Formula & Symmetry & System & Functional & Largest paramagnetic-state d-shell local moment at long times [μB] & Instantaneous d-shell moment (maximum over sites) [μB] \\
\hline
tetragonal Al3NiMn2 (110) surface & P4/mmm, #123 & 7.8 Å thick & PBEsol+DMFT & 3.327 & 3.504 \\
C38-type manganese aluminum germanide & - & chromium-for-manganese substitution, 1 of 8 replaced & PBEsol+DMFT & 2.182 & 2.716 \\
tetragonal Ni4CoFe5 & P4/m, #83 & - & PBEsol+DMFT & 2.220 & 2.577 \\
rhombohedral VSb3Se8 & R-3m, #166 & 2D sheet, 2 ML & PBEsol+DMFT & 1.694 & 2.338 \\